Computed values

crystal & space group & system & method & remark & result \\
\hline
palladium copper antimonide (Pd5Cu2Sb) & C2/m & neutral Sb vacancy, pure-element reservoirs, 32-atom supercell & PET-OMat-S (machine-learned potential) & - & defect formation energy 2.79 eV \\
Ta-Ru-Co compound Ta2RuCo5 & Cmmm & Zr at the Ta position, 1 out of 8 & r2SCAN+SOC & doubtful: it includes the strain energy of another functional's geometry & ΔE_sub 0.41 eV \\